Calculated properties

WCl6 on hydroxylated α-quartz SiO2(0001) with 9.7 geminal (Q2) silanols per nm² (coverage 0.70 × 10¹⁴ cm⁻², molecular state) was studied in r2SCAN+rVV10, where its distortion energy of the surface on adsorption equals 0.01 eV, its adsorbate distortion energy equals 0.00 eV, its ΔE_int of the deformed adsorbate and slab equals -0.45 eV and its non-local dispersion part of the adsorption energy equals -0.33 eV.
Within r2SCAN+rVV10, CO2 on Si(110) terminated by one H atom per surface Si atom (coverage 0.80 × 10¹⁴ cm⁻², molecular state) is found to have a distortion energy of the surface on adsorption of 0.00 eV, an adsorbate distortion energy of 0.00 eV, a ΔE_int of the deformed adsorbate and slab of -0.15 eV, a non-local dispersion part of the adsorption energy of -0.09 eV, an adsorption ΔZPE of 0.01 eV and a highest adsorbate harmonic frequency of 2404 cm⁻¹.
C2H4 adsorbate on a fluorinated m-HfO2(-111) slab, 18.3 F atoms/nm² (coverage 0.76 × 10¹⁴ cm⁻², molecular state) was studied in r2SCAN+rVV10 (remark: the surface is metastable, as it has a lower form), where its distortion energy of the surface on adsorption equals 0.13 eV, its adsorbate distortion energy equals 0.01 eV, its ΔE_int of the deformed adsorbate and slab equals -0.62 eV, its non-local dispersion part of the adsorption energy equals -0.24 eV, its adsorption ΔZPE equals 0.07 eV and its highest adsorbate harmonic frequency equals 3234 cm⁻¹.
Within r2SCAN+rVV10, iridium acetylacetonate Ir(acac)3 on hydroxylated α-Al2O3(0001) with 15.3 bridging OH per nm² (coverage 0.73 × 10¹⁴ cm⁻², molecular state) is found to have a distortion energy of the surface on adsorption of 0.04 eV, an adsorbate distortion energy of 0.02 eV, a ΔE_int of the deformed adsorbate and slab of -0.92 eV and a non-local dispersion part of the adsorption energy of -0.60 eV.